Calculated properties

compound & case & functional & remark & net growth per cycle (GPC) of Ir at 300 °C [atoms/nm²] \\
\hline
thermal ALD of Ir on Ir(111) from Ir(acac)(CO)2, then (CH3)2NNH2 & doses: 10 Pa for 2 s then 100 Pa for 10 s, with 5 s purges, acac: acetylacetonate & a mean-field microkinetic model on r2SCAN+rVV10//rev-vdW-DF2 (worse than guessing on published processes) & this model missed its lab check; the model has no sink for the precursor's carbon, so any that stays limits growth; self-limited growth, with solid C favoured & 4.4 \\